Q: What does DFT (r2SCAN) give for monoclinic Ga<sub>4</sub>SnS<sub>7</sub> (space group Pc)?
A: The ΔH<sub>f</sub> is -0.8 eV/atom.